Simulation summary

α-cristobalite SiO2(101) surface with 4.9 single silanol groups per nm², band of the Si-O stretch of O bonded to Hf and Si (mixed with the Hf-O stretch of O bonded to Hf and Si; one mode per cell) at the reacting site after the step Hf-O-H* + ZnEt2 → Hf-O-ZnEt* + C2H6 (earlier: HfCl4 binds at O-H and loses Cl as HCl, then H2O replaces the grafted group's Cl with OH, releasing HCl (three times)), 1.6 nm² cell
functional: rev-vdW-DF2
remark: such values missed their lab check in r2SCAN+rVV10; the product may have lower forms
harmonic wavenumber: 1014 cm-1